Calculated properties

crystal  symmetry  case  method  remark  result
CuAu-ordered Ga0.5Al0.5As  -  substitutional zinc impurity at the aluminum site, ordered alloy  r2SCAN with HSE06 band edges  this method missed its lab check  highest stable charge 0.00 e; lowest stable charge -1 e
amorphous multicomponent oxide with In, Ga and Zn cations in a mole ratio of 2:3:1  -  O atom (bonded to 2 Ga and 1 Zn; 2.98 Å from the defect) at interstitial H (charge -1; as H on metal; nearest metals Zn at 1.6 Å, Ga at 2.6 Å, Ga at 2.7 Å, Ga at 3.1 Å and Ga at 3.1 Å)  r²SCAN  not checked against measurements; a learned potential made the glass; usually not the lowest form at this charge; without the cell's charged background, about 0.2 eV higher per unit of positive charge; with the core hole its sign may differ  initial-state O 1s binding-energy shift (relative to its element's mean in the defect-free film) -0.61 eV; initial-state O 1s binding-energy shift (relative to the same atom without the defect) -0.09 eV
Y + Sb system (two neutral atoms in free space)  -  lowest state identified, spin-unrestricted SCF  scalar-relativistic r2SCAN  spin-contaminated, so the true ground state's may differ  net number of unpaired spins (0.45 Å apart) 0.00; net number of unpaired spins (1.8 Å apart) 0.00; net number of unpaired spins (2 Å apart) 0.00
amorphous multicomponent oxide with In, Ga and Zn cations in a mole ratio of 1:3:2  -  O atom (bonded to 1 In, 1 Ga and 2 Zn; 3.34 Å from the defect) at an O vacancy (charge 0; the missing O was bonded to 1 In, 1 Ga and 1 Zn; nearest metals Ga at 1.4 Å, Zn at 1.6 Å, In at 2.4 Å, Ga at 3.1 Å and In at 3.4 Å)  LAK on r2SCAN geometries  such values missed their lab check; a learned potential made the glass  quadrupole coupling C_Q of ¹⁷O -2.31 MHz
the gas-phase dissociative ionization e⁻ + WF3Cl3 → WF2Cl3⁺ + F + 2 e⁻  -  -  ωB97M-V//ωB97X-D3(BJ)  not checked against measurements  thermochemical threshold energy at 0 K 12.74 eV
monoclinic hafnium dioxide  P21/c, monoclinic  vacant oxygen site complexed with a substitutional lanthanum impurity at the hafnium site, 3-fold Hf-coordinated O site, mean distance 2.08 Å, total magnetic moment 0 μB for q = -1 and 1 μB for q = -2  DD-r2SCAN  such values missed their lab check  vertical photoionization energy (electron release from charge -2) 1.45 eV
freestanding MgO thin film with (100) surfaces and 7 cation layers derived from the Fm-3m rocksalt structure  -  3×3 surface cell, no adsorbates  r2SCAN+rVV10  the same calculation in HSE06 missed its lab check; the k-mesh can miss a band edge  ionisation energy (from the bulk band edge, mean of both faces) 5.46 eV
amorphous SiO2 with 4.1 Si-CH3 groups/nm²  -  surface O atom (bonded to 2 Si, and to Al of the adsorbate; 1.5 Å below the adsorbate-free surface's top heavy atom) beside intact adsorbed AlMe2Cl, θ = 0.69 nm⁻²  r2SCAN on r2SCAN+rVV10 geometries  one small patch, and a learned potential made the glass  Bader charge of O (ground state) -1.66 e; Bader charge of O (with the core hole, counting its charge) -0.96 e
intermediate in the aqueous cleavage of the Ge-O bond of GeH(GeH3)2-OH (a cluster model of germanium) by HF with H3O⁺  -  3 further explicit waters, etchant at 1 mol/L, its parts already together, associative path; at this point: adduct  ωB97M-V/SMD//B3LYP-D4  -  Ge-O Wiberg bond order (bond to the leaving group) 0.16; intrinsic atomic orbital charge on the central Ge 0.58 e; intrinsic atomic orbital charge on the leaving O -0.76 e; Ge-F Wiberg bond order (new bond) 0.46
bare C54-TiSi2(001)  -  surface Ti atom (bonded to 8 Si, and to F of the adsorbate; 0.1 Å above the adsorbate-free surface's top heavy atom; one of 2 alike) beside reacted F2 (split into 2 × F (on Ti)), coverage 0.64 per nm²  RPBE ΔSCF on r2SCAN+rVV10 geometries  its lab check passed, but had no case like this; the thin slab distorts; the surface is metastable, as it has a lower form; its calibration, in a metal, may not carry over; other products may be lower  core-level Ti 2p3/2 binding energy (from the Fermi level, calibrated to one measured line) 454.48 eV
[Ga(C3H3O4)(H2O)5]²⁺ = [Ga(C3H2O4)(H2O)4]⁺ + H2O + H⁺ (aqueous)  -  ligand, in any protonation state: malonate  ωB97M-V/SMD//B3LYP-D4 with 12 explicit outer waters plus a DLPNO-CCSD(T) correction found without them  the same calculation in ωB97M-V/SMD missed its lab check; the method's mean absolute error on like measurements is 1.9 log units  pKa at 25 °C -5.1
wurtzite CoO(0001) with 5.7 bridging OH per nm² (a model of cobalt's native oxide)  -  tetrakis(dimethylamido)molybdenum adsorbed, 1.40 nm² cell  transition-state theory on rev-vdW-DF2//r2SCAN+rVV10  not checked against measurements; an electron probably moves on adsorption; includes a rearrangement of the surface; its electronic state is in doubt; this method nearly closes the oxide's gap  Arrhenius activation energy of molecular desorption (250 °C) 1.98 eV; log10 of the rate constant of molecular desorption in s⁻¹ (150 °C) -2.7; log10 of the rate constant of molecular desorption in s⁻¹ (250 °C) 1.9; log10 of the rate constant of molecular desorption in s⁻¹ (350 °C) 4.9; log10 of the rate constant of molecular desorption in s⁻¹ (450 °C) 7.1
bare non-crystalline InGaZnO4  -  C atom (bonded to H and 2 C, and to Ga of the surface) of intact adsorbed MgCp2, θ = 0.86 nm⁻²  PBEsol ΔSCF on r2SCAN+rVV10 geometries  not checked against measurements; one small patch, and a learned potential made the glass; partly dissociated, with a bond stretched by over 18%; at best metastable, as a reacted form is lower  core-level C 1s binding-energy shift (relative to C bonded to H, 2 C and Mg in gaseous MgCp2) -0.60 eV
InP:Se (F-43m, [Se] = 1.2×10²¹ cm⁻³, 6.25% of the P sublattice)  -  neutral impurity under periodic boundary conditions, site-symmetry group -43m, cell constrained to the undoped r2SCAN+rVV10 lattice  r²SCAN  not checked against measurements  mean nearest-neighbor distance of Se 2.705 Å; displacement of Se from the lattice site 0.00 Å; mean nearest-neighbor distance of the replaced atom in the undoped host 2.549 Å
Cu2O(100) with a bridging OH density of 5.6 nm⁻², as a model of the native oxide on Cu  -  reaction OH* + BuSH → SBu* + H2O (BuSH = butanethiol), 1.43 nm² surface unit cell, gas-phase pressure of 10 Pa  transition-state theory on rev-vdW-DF2//r2SCAN+rVV10  this method missed its lab check on sticking probabilities  Arrhenius activation energy of the reaction from the adsorbed state (250 °C) 0.52 eV; log10 of the rate constant of the reaction from the adsorbed state in s⁻¹ (250 °C) 7.4; log10 of the reverse rate constant in s⁻¹ (250 °C) 9.0; log10 of the reaction probability per collision (250 °C) -4.4
delta-titanium mononitride  -  titanium-vacancy-assisted migration of titanium-site indium, path: the lowest for long-range travel  r²SCAN  not checked against measurements  migration barrier 3.81 eV
nitrogen vacancy in a TiN(001)/m-HfO2(010)/TiN(001) electrode stack  -  outermost electrode layer at interface 1, site coordinated by 5 Ti, 9.4×10¹³ cm⁻²  r²SCAN  one site in one model; not checked against measurements  formation energy at the electrode's Fermi level (against N2 molecules) 3.16 eV
gaseous Zn(tfac)2  -  tfac: trifluoroacetylacetonato  PBE0-D3(BJ)  -  Zn-O distance (centre to ligand) 1.939 Å; intrinsic atomic orbital charge on the central Zn 1.54 e; Bader charge on the central Zn 1.40 e
the aqueous cleavage of the In-As bond of InCl2(H2O)-AsH2 (a cluster model of InAs) by acid hydrolysis with H3O⁺  -  3 further explicit waters, etchant at 1 mol/L, hydrolysis  B3LYP-D4/C-PCM  this method missed its lab check; the metal has fewer neighbors than in many solids, so may react far more easily than its film; the metal may hold too few waters; ωB97M-V's barriers on metals are below measured ones  Gibbs energy rise at 25 °C (between the two points that set ωB97M-V's barrier) 67.4 kJ/mol
AlN(0001) with 0.75 ML NH2 + 0.25 ML NH3 on the surface Al atoms  -  reaction NH2* + EtOH → OEt* + NH3 (EtOH = ethanol), 1.00 nm² surface unit cell, gas-phase pressure of 10 Pa  transition-state theory on rev-vdW-DF2//r2SCAN+rVV10  this method missed its lab check on sticking probabilities; an unconfirmed saddle; the polar slab has an unscreened field; with estimated vibrations  log10 of the net rate per site in s⁻¹, ignoring competing reactions (150 °C) -32.2; log10 of the net rate per site in s⁻¹, ignoring competing reactions (250 °C) -26.2; log10 of the net rate per site in s⁻¹, ignoring competing reactions (350 °C) -22.2; log10 of the net rate per site in s⁻¹, ignoring competing reactions (450 °C) -19.2
an adlayer of NH2 on Al-terminated γ-TiAl(110)  -  1.37 nm² cell  rev-vdW-DF2  at best metastable in rev-vdW-DF2; a forced packing, past saturation  work function (17.5 per nm²) 2.41 eV; mean Bader charge per adsorbate (17.5 per nm²) -0.85 e
monoclinic P21/c ZrO2 doped with 6.25% Ce on the cation sites  -  coherent with the (001) plane of the polar phase at -3% biaxial strain, in its own most stable orientation, one SQS supercell (Zr30Ce2O64)  LDA  not checked against measurements; the monoclinic phase is strongly distorted  mean static permittivity (at fixed strain) 20.2; static permittivity normal to the film (at fixed strain, with its long axis along the film's normal and its twofold axis in the film's plane) 18.5; mean optical permittivity 5.45; lowest principal static permittivity (at fixed strain) 18.4; middle principal static permittivity (at fixed strain) 19.0; highest principal static permittivity (at fixed strain) 23.2
Ne + Co system (two neutral atoms in free space)  -  lowest state found, V(r)/(Z_1Z_2e²/4πε_0r)  scalar-relativistic r2SCAN  not checked against measurements; r2SCAN's free Co atom has a configuration that isn't the lowest in CCSD(T)  screening function (2.2 Å apart) 0.000105; screening function (2.4 Å apart) 5.47e-05; screening function (2.6 Å apart) 2.71e-05
2×1-reconstructed silicon (001) surface passivated with hydrogen  -  reaction GaCH3(g) + H* → GaH(CH3)* (insertion in a surface bond) at a surface Si atom, 2.36 nm² supercell  HSE06-D3(BJ)//r2SCAN+rVV10  not checked against measurements  activation barrier (from the adsorbed state) 0.90 eV; transition-state energy (relative to the separated reactants) 0.09 eV; reverse barrier 1.44 eV
an adlayer of HCOO on Ru(10-11)  -  0.93 nm² cell  rev-vdW-DF2  -  work function (4.3 per nm²) 4.19 eV; mean Bader charge per adsorbate (4.3 per nm²) -0.57 e; work function (5.4 per nm²) 4.00 eV; mean Bader charge per adsorbate (5.4 per nm²) -0.57 e; work function (6.5 per nm²) 3.83 eV; mean Bader charge per adsorbate (6.5 per nm²) -0.56 e
the gas-phase dissociative ionization e⁻ + CdH → Cd⁺ + H + 2 e⁻  -  -  r2SCAN-D4//ωB97X-D3(BJ)  not checked against measurements  thermochemical threshold energy at 0 K 9.77 eV
I4/mmm Pt2Si(112) with one adsorbed N atom per cell  -  surface cell area 137 Å²  r²SCAN  -  mean Pt-N bond length between added atoms and the substrate 2.06 Å; mean Si-N bond length between added atoms and the substrate 1.70 Å
hydrolytic Si–N scission by the acid H3O⁺(aq) in a Si(NHSiH3)F2-NHSiH3 cluster representing silicon nitride  -  plus 3 explicit H2O, etchant conc. 1 M, proceeding associatively  ωB97M-V/SMD//B3LYP-D4  this method missed its lab check; the change with temperature is unreliable; ωB97M-V's Si-N barriers are far below those from measured etch rates  Gibbs energy barrier at 80 °C (largest rise from the reactants or any minimum reached first) 68.7 kJ/mol; log10 of the Eyring rate per bond in s⁻¹ (80 °C, 1 mol/L of etchant) 2.7; Gibbs energy barrier at 160 °C (largest rise from the reactants or any minimum reached first) 82.7 kJ/mol; log10 of the Eyring rate per bond in s⁻¹ (160 °C, 1 mol/L of etchant) 3.0
organosilicate glass (SiCOH) with one methyl group to each Si (modelled as Si22C22O33H66)  -  one He atom, at one cell's bottleneck, centred 1.73 Å from the nearest atom of the undisturbed glass, closest contact He to H 2.23 Å  transition-state theory on r2SCAN+rVV10  not checked against measurements; the glass is a bond-switching model; uncertain by an order of magnitude or more; a real film may be far more permeable  log10 of the permeability in mol/(m s Pa) (that cell's, dilute gas, 25 °C) -14.0; log10 of the permeability in mol/(m s Pa) (that cell's, dilute gas, 200 °C) -13.4; log10 of the permeability in mol/(m s Pa) (that cell's, dilute gas, 400 °C) -13.1
breaking of the silicon-silicon bond in SiH2(SiH3)-SiH3 (a molecular model of silicon) by HCl under aqueous conditions  -  direct reaction with 1 M pre-associated etchant without forming an adduct, 3 extra explicit solvent waters  PBE0-D3(BJ)/SMD//B3LYP-D4  this method missed its lab check  Gibbs energy of the reactant complex relative to the separated reactants (25 °C) 28.2 kJ/mol; Gibbs energy of the transition state relative to the separated reactants (Si-Cl forms, Si-Si breaks and H transfer, 25 °C) 130.8 kJ/mol; Gibbs energy of the product complex relative to the separated reactants (25 °C) -8.1 kJ/mol
Si-for-Ni substitution at the CSL interface of NiAl(110) and WC-type TaN(0001) (Ta-terminated)  -  1 solute per 1.51 nm², 13:20 surface unit cell match, twist angle 16.1°, TaN strain 1.5% and -0.6%  r²SCAN  not checked against measurements; an idealized interface, with no sites tried inside the TaN; the host has moments that may be an artifact; the conductor would break within itself first  free-surface segregation energy from a substitutional site in bulk NiAl (negative if bound) (solute on the TaN fracture surface) -1.78 eV
BCl2⁺ formation from an isolated B2Cl4 molecule (e⁻ + B2Cl4 → BCl2 + BCl2⁺ + 2e⁻)  -  parent molecule: diboron tetrachloride  ωB97M-V//ωB97X-D3(BJ)  not checked against measurements  thermochemical threshold energy at 0 K 11.62 eV